Calculated properties

1. gas-phase reaction SiI3OC(CH3)(CHC(CH3)(O)) → CH3C(O)CHCCH2 + SiI3OH: transition-state theory on CCSD(T)//PBE0-D3(BJ) with Lindemann falloff (remark: the same calculation in ωB97M-V missed its lab check on main-group rates) log10 of the rate constant in s⁻¹ (300 °C, in 100 Pa of N2) -13.5
2. amorphous HfO2 with 6.7 OH per nm², reaction O-H* + Hf(NMe2)4 → O-Hf(NMe2)3* + HNMe2 (Hf(NMe2)4 = tetrakis(dimethylamido)hafnium) at a full inhibitor layer of 1,2,4-triazole (bound by triazole + OH* → C2H2N3* + H2O; 4.2 per nm²), 1.19 nm² cell, gas at 10 Pa: transition-state theory on rev-vdW-DF2//r2SCAN+rVV10 (remark: not checked against measurements; one patch of a glass that a learned potential made; with estimated vibrations) log10 of the rate constant of the reaction from the adsorbed state in s⁻¹ (250 °C) 0.1
3. NiSi in Pnma, interstitial nitrogen diffusion: r²SCAN (remark: not checked against measurements; one hop wasn't confirmed by a DFT saddle, so a barrier may be higher; reaching this path from the most stable site may cost more) migration barrier for diffusion along [100] (without zero-point energy) 0.91 eV, migration barrier for diffusion along [100] (with zero-point energy) 0.88 eV
4. gas-phase dissociation Mo(PMe3)⁺ → Mo + PMe3⁺: ωB97M-V//ωB97X-D3(BJ) (remark: not checked against measurements) dissociation energy at 0 K 3.32 eV
5. Sb_2 cluster on 1L-WSe2, most stable 3D or vertical isomer: r2SCAN+rVV10 shortest Sb-Sb distance within the cluster 2.48 Å, shortest distance to a surface Se atom 3.77 Å, net Bader charge on the cluster 0.03 e, net Hirshfeld spin moment on the cluster 0.0 μB, adhesion energy against the free cluster frozen in this shape (positive if bound) 0.28 eV
6. a 3-atom Pt cluster on bare GaAs(110), lowest form found, including any reaction with the surface: GGA-PBEsol (remark: the same calculation in r2SCAN+rVV10 missed its lab check; it reacts with the surface, and a lower structure may well be missing) binding energy per atom against isolated adatoms (positive if bound) 0.56 eV, energy per atom relative to the bulk metal 0.22 eV
7. β-Si3N4(0001) with 6.0 OH and 6.0 NH per nm², carrying the product of Mo(CO)6 → Mo(CO)5* + CO, reaction Mo(CO)5* + H2 → Mo(CO)4(H2)* + CO, 1.50 nm² surface unit cell, gas-phase pressure of 10 Pa: transition-state theory on HSE06-D3(BJ)//r2SCAN+rVV10 (remark: not checked against measurements; the ligand could probably leave far faster unaided; the slab has a lower form) log10 of the net rate per site in s⁻¹, ignoring competing reactions (150 °C) -7.1, log10 of the net rate per site in s⁻¹, ignoring competing reactions (250 °C) -4.5, log10 of the net rate per site in s⁻¹, ignoring competing reactions (350 °C) -2.7, log10 of the net rate per site in s⁻¹, ignoring competing reactions (450 °C) -1.4
8. sapphire (Al2O3), yttrium at the aluminum position, μ_tot(q = +1) = 1 μB, μ_tot(q = 0) = 0 μB: r²SCAN (remark: one charge would lose its carrier to a band; depends on the cell's size; such values missed their lab check) effective phonon energy (charge +1, along the +1/0 configuration coordinate) 37 meV, relaxation energy (charge 0, from the geometry of charge +1) 0.51 eV, Huang Rhys factor (charge 0, from the geometry of charge +1) 5.6, effective phonon energy (charge 0, along the +1/0 configuration coordinate) 59 meV, emission width at 0 K (electron capture at charge +1) 0.54 eV